{"formula": "adlayer of EtCp on Ni/Si-terminated NiSi(010) (axes b < a < c)", "case": "surface cell area 1.73 nm²", "xc": "rev-vdW-DF2", "remark": "not checked against measurements; lies above a mixture of thinner and denser layers in rev-vdW-DF2", "mean formation energy per adsorbate (4.0 per nm², against CH4(g) and H2(g)) [eV]": 6.46}
{"formula": "adsorbed H atoms on the Si-terminated PtSi(011) facet (b < a < c setting)", "case": "surface cell area 1.58 nm²", "xc": "optB88-vdW//rev-vdW-DF2", "remark": "not checked against measurements; the surface itself rearranges", "mean formation energy per adsorbate (15.2 per nm², against H2(g)) [eV]": -0.06, "mean formation energy per adsorbate (17.7 per nm², against H2(g)) [eV]": 0.03, "mean formation energy per adsorbate (20.3 per nm², against H2(g)) [eV]": 0.09, "mean formation energy per adsorbate (23.4 per nm², against H2(g)) [eV]": 0.18}
{"formula": "CH₃C adlayer/MoSi₂(10-11) (hexagonal phase, Si-terminated)", "case": "surface cell area 1.07 nm²", "xc": "rev-vdW-DF2", "remark": "not checked against measurements", "mean formation energy per adsorbate (0.9 per nm², against CH4(g) and H2(g)) [eV]": 1.63, "mean formation energy per adsorbate (2.8 per nm², against CH4(g) and H2(g)) [eV]": 1.66, "mean formation energy per adsorbate (3.7 per nm², against CH4(g) and H2(g)) [eV]": 1.72, "mean formation energy per adsorbate (5.6 per nm², against CH4(g) and H2(g)) [eV]": 1.79, "mean formation energy per adsorbate (6.6 per nm², against CH4(g) and H2(g)) [eV]": 1.86}
{"formula": "an adlayer of SiF on Si-terminated C49-TiSi2(021) (axes a < c < b)", "case": "1.36 nm² cell", "xc": "RPBE//rev-vdW-DF2", "remark": "not checked against measurements; the surface itself rearranges", "mean formation energy per adsorbate (5.9 per nm², against HF(g), SiH4(g) and H2(g)) [eV]": -1.01, "mean formation energy per adsorbate (7.4 per nm², against HF(g), SiH4(g) and H2(g)) [eV]": -0.95, "mean formation energy per adsorbate (9.6 per nm², against HF(g), SiH4(g) and H2(g)) [eV]": -0.87}
{"formula": "layer of O atoms adsorbed on Sc/Si-terminated ScSi(010) (lattice constants c < a < b)", "case": "surface cell area 1.16 nm²", "xc": "r2SCAN+rVV10//rev-vdW-DF2", "remark": "not checked against measurements; the surface itself rearranges; the program warned about an electronic state; may be far too high, as forms that rebuild the surface were set aside", "mean formation energy per adsorbate (15.5 per nm², against O2(g)) [eV]": -4.39}
{"formula": "CH₃CH(CH₃)O adlayer on the N/Ti-terminated TiN(100) surface", "case": "surface cell area 1.07 nm²", "xc": "optB88-vdW//rev-vdW-DF2", "remark": "not checked against measurements; a forced packing, past saturation", "mean formation energy per adsorbate (7.5 per nm², against CH4(g), H2O(g) and H2(g)) [eV]": 1.81}
{"formula": "an adlayer of CH on W(110)", "case": "1.14 nm² cell", "xc": "rev-vdW-DF2", "remark": "at best metastable in rev-vdW-DF2; lies above a mixture of thinner and denser layers in rev-vdW-DF2", "mean formation energy per adsorbate (11.4 per nm², against CH4(g) and H2(g)) [eV]": 0.64}
{"formula": "H adatom layer on the Si-terminated (112) face of tetragonal-phase WSi₂", "case": "surface cell area 1.24 nm²", "xc": "r2SCAN+rVV10//rev-vdW-DF2", "remark": "not checked against measurements", "mean formation energy per adsorbate (16.9 per nm², against H2(g)) [eV]": -0.21}
{"formula": "an adlayer of atomic Ta on Al-terminated Al3Ta(110)", "case": "1.4 nm² cell", "xc": "r2SCAN+rVV10//rev-vdW-DF2", "remark": "not checked against measurements; the surface itself rearranges", "mean formation energy per adsorbate (17.9 per nm², against Ta(s)) [eV]": 0.70}
{"formula": "C adlayer on the Ru(10-15) surface", "case": "surface cell area 1.35 nm²", "xc": "rev-vdW-DF2", "mean formation energy per adsorbate (0.7 per nm², against CH4(g) and H2(g)) [eV]": 1.03, "mean formation energy per adsorbate (3.0 per nm², against CH4(g) and H2(g)) [eV]": 1.14}
{"formula": "NbSi₂(10-12) slab with Si termination and an adsorbed layer of Si atoms", "case": "surface cell area 1.53 nm²", "xc": "rev-vdW-DF2", "remark": "not checked against measurements; at best metastable in rev-vdW-DF2", "mean formation energy per adsorbate (15.6 per nm², against SiH4(g) and H2(g)) [eV]": -0.14}
{"formula": "atomic C adlayer on Al-terminated θ-CuAl₂(001)", "case": "surface cell area 1.46 nm²", "xc": "rev-vdW-DF2", "remark": "not checked against measurements; the surface itself rearranges", "mean formation energy per adsorbate (8.2 per nm², against CH4(g) and H2(g)) [eV]": 1.81, "mean formation energy per adsorbate (10.9 per nm², against CH4(g) and H2(g)) [eV]": 1.87}
{"formula": "layer of adsorbed CN on N-terminated ε-TaN(10-11)", "case": "surface cell area 1.12 nm²", "xc": "RPBE//rev-vdW-DF2", "remark": "not checked against measurements", "mean formation energy per adsorbate (10.7 per nm², against CH4(g), NH3(g) and H2(g)) [eV]": 2.99}
{"formula": "adlayer of RhCp on Rh(111)", "case": "surface cell area 1.57 nm²", "xc": "r2SCAN+rVV10//rev-vdW-DF2", "remark": "not checked against measurements; lies above a mixture of thinner and denser layers in rev-vdW-DF2; the slab's lower magnetic state isn't used", "mean formation energy per adsorbate (1.3 per nm², against Rh(s), CH4(g) and H2(g)) [eV]": 5.65, "mean formation energy per adsorbate (5.1 per nm², against Rh(s), CH4(g) and H2(g)) [eV]": 6.31}
{"formula": "an adlayer of NH on Al/Ru-terminated RuAl(110)", "case": "1.01 nm² cell", "xc": "RPBE//rev-vdW-DF2", "remark": "not checked against measurements", "mean formation energy per adsorbate (1.0 per nm², against NH3(g) and H2(g)) [eV]": -0.01, "mean formation energy per adsorbate (3.9 per nm², against NH3(g) and H2(g)) [eV]": -0.01, "mean formation energy per adsorbate (5.9 per nm², against NH3(g) and H2(g)) [eV]": 0.04, "mean formation energy per adsorbate (7.9 per nm², against NH3(g) and H2(g)) [eV]": 0.10, "mean formation energy per adsorbate (9.9 per nm², against NH3(g) and H2(g)) [eV]": 0.18, "mean formation energy per adsorbate (11.8 per nm², against NH3(g) and H2(g)) [eV]": 0.25}
{"formula": "N/TaSi₂(10-12) adlayer system with atomic N on the Si termination", "case": "surface cell area 1.53 nm²", "xc": "RPBE//rev-vdW-DF2", "remark": "not checked against measurements; the surface itself rearranges; may be far too high, as forms that rebuild the surface were set aside", "mean formation energy per adsorbate (16.4 per nm², against N2(g)) [eV]": -0.25}